Calculated properties

Na2FeF5 [C2/c] | r2SCAN+U shifted to the HSE06 gap | refractive index along the c axis at 589 nm: 1.42 | refractive index along the b axis at 589 nm: 1.45 | refractive index along a* (λ = 589 nm): 1.45
Ag4AuBr5 [R3m] | r2SCAN+rVV10 shifted to the HSE06 gap | ordinary refractive index at 589 nm: 2.02 | refractive index along the c axis at 589 nm: 2.10
NaOs2Br8 [P-1] | r2SCAN+rVV10 shifted to the HSE06 gap | n (λ = 589 nm, E at 21° to c): 2.32 | principal refractive index at 589 nm (41° from a): 2.58 | refractive index along the b axis at 589 nm: 2.76
RbNCl [P21/c] | r2SCAN+rVV10 shifted to the HSE06 gap | n (λ = 589 nm, E at 44° to c): 1.44 | refractive index along the b axis at 589 nm: 1.45 | principal refractive index at 589 nm (42° from a): 1.47
Pb4O(PO4)2 [P21/c] | r2SCAN shifted to the HSE06 gap | n (λ = 589 nm, E at 5° to c): 2.02 | RI at 589 nm (almost normal to the bc plane): 2.06 | refractive index along the b axis at 589 nm: 2.06
TiGeVO6 [P42nm] | r2SCAN+U shifted to the HSE06 gap | ordinary refractive index at 589 nm: 2.37 | refractive index along the c axis at 589 nm: 2.49
Li4CrO4 [Cmcm] | r2SCAN+U shifted to the HSE06 gap | refractive index for 589 nm light polarised parallel to the a-axis: 1.89 | refractive index along the b axis at 589 nm: 1.79 | refractive index along the c axis at 589 nm: 1.85
Rb3AcBi2S6 [C2/m] | r2SCAN+rVV10 shifted to the HSE06 gap | refractive index n for 589 nm light polarised normal to (001): 2.52 | refractive index along the b axis at 589 nm: 2.75 | refractive index for 589 nm light polarised parallel to the a-axis: 2.75
Ca4GeSe5 [I4] | r2SCAN+rVV10 shifted to the HSE06 gap | ordinary refractive index at 589 nm: 2.74 | refractive index along the c axis at 589 nm: 2.82
CoV3O8 [Iba2] | r2SCAN+U shifted to the HSE06 gap | refractive index for 589 nm light polarised parallel to the a-axis: 2.33 | refractive index along the b axis at 589 nm: 2.24 | refractive index along the c axis at 589 nm: 2.35
nickel tantalate [Pbcn] | r2SCAN+U shifted to the HSE06 gap | refractive index for 589 nm light polarised parallel to the a-axis: 2.21 | refractive index along the b axis at 589 nm: 2.17 | refractive index along the c axis at 589 nm: 2.23
iron orthotitanate [C2/c] | r2SCAN+U shifted to the HSE06 gap | principal refractive index at 589 nm (19° from a): 2.52 | refractive index along the b axis at 589 nm: 2.57 | n (λ = 589 nm, E at 36° to c): 2.62
Ba2CdTeO6 [R-3] | r2SCAN shifted to the HSE06 gap | ordinary refractive index at 589 nm: 2.02 | refractive index along the c axis at 589 nm: 2.01
C8H4N8 [P21] | r2SCAN+rVV10 shifted to the HSE06 gap | n (λ = 589 nm, E at 16° to c): 1.80 | refractive index along the b axis at 589 nm: 2.00 | principal refractive index at 589 nm (30° from a): 2.19
lead chloride iodide [Pnma] | r2SCAN shifted to the HSE06 gap + spin-orbit coupling | refractive index for 589 nm light polarised parallel to the a-axis: 2.95 | refractive index along the b axis at 589 nm: 3.05 | refractive index along the c axis at 589 nm: 2.89
FrMoBr6 [C2/c] | r2SCAN+U+rVV10 shifted to the HSE06 gap | principal refractive index at 589 nm (19° from a): 1.44 | refractive index along the b axis at 589 nm: 1.51 | n (λ = 589 nm, E at 31° to c): 2.20